Simulation summary

Crystal	Case	Theory	Remark	ΔE$_{seg}$ for the lowest-energy segregation site, bulk NiSi substitutional reference (negative = attractive) [eV]
substitutional Sb on Si sites at the (101) twin boundary of MnP-type NiSi	one solute atom per 1.01 nm²	RPBE	not checked against measurements	-0.69